DFT results

| Formula | System | Theory | Remark | ΔE_diss(0 K) [eV] |
|---|---|---|---|---|
| gas-phase dissociation MoCp2H2⁻ → MoCpH2 + Cp⁻ | - | ωB97M-V//ωB97X-D3(BJ) | not checked against measurements; the ion is at best metastable | 2.59 |
| the gas-phase dissociation CdBr⁻ → Cd + Br⁻ | - | ωB97M-V//ωB97X-D3(BJ) | not checked against measurements | 0.61 |
| GaH(PH3)⁺ → H⁺ + Ga(PH3) in the gas phase | - | ωB97M-V//ωB97X-D3(BJ) | not checked against measurements | 8.93 |
| gas-phase dissociation Fe(CO)4(CNMe)⁺ → Fe(CO)3(CNMe) + CO⁺ | CNMe: methyl isocyanide | ωB97M-V//ωB97X-D3(BJ) | not checked against measurements; the double hybrid and the other functionals disagree; far from the other functionals; a ground state's spin is unsure | 9.03 |
| the gas-phase dissociation Si(CF3)4⁺ → Si(CF3)3⁺ (rearranged) + CF3 | - | ωB97M-V//ωB97X-D3(BJ) | not checked against measurements; the ion is at best metastable | -1.77 |
| gas-phase dissociation HfF4(PMe3)⁻ → HfF4⁻ + PMe3 | - | ωB97M-V//ωB97X-D3(BJ) | not checked against measurements; the ion is at best metastable; a dipole-bound anion wouldn't show in this basis | 0.30 |
| gas-phase dissociation TiCp(OMe)⁺ → Ti(OMe)⁺ + Cp | - | ωB97M-V//ωB97X-D3(BJ) | not checked against measurements | 4.66 |
| ZrCl(NH2)⁻(g) → Zr(NH2)⁻(g) + Cl(g) | - | ωB97M-V//ωB97X-D3(BJ) | not checked against measurements | 5.73 |
| TaF2Cl3⁻(g) → TaF2Cl2⁻(g) + Cl(g) | - | ωB97M-V//ωB97X-D3(BJ) | not checked against measurements | 4.35 |
| the gas-phase dissociation WSF3⁺ → WSF2 + F⁺ | - | ωB97M-V//ωB97X-D3(BJ) | not checked against measurements | 14.16 |
| gas-phase dissociation Ni(CO)3(py)⁺ → Ni(CO)3 + pyridine⁺ | py: pyridine | ωB97M-V//ωB97X-D3(BJ) | not checked against measurements; the double hybrid and the other functionals disagree | 3.36 |
| the gas-phase dissociation MoF4(OH)⁺ → MoF3(OH) + F⁺ | - | ωB97M-V//ωB97X-D3(BJ) | not checked against measurements; a structure keeps a stray imaginary mode | 12.01 |